{"compound": "Sn2W2S7Se", "space_group": "#156", "method": "LDA", "calculated band-gap energy [eV]": 0.00}